cubic LiRuGa₂(110) slab [#225], slab thickness = 8.6 Å / MACE-MPA-0 (machine-learned potential) / E_surf 0.88 J/m^2
Au [Fm-3m], neutral Au vacancy, 27-atom cell / PBEsol / density of states within about 0.4 eV of the Fermi energy 0.246 states/eV per atom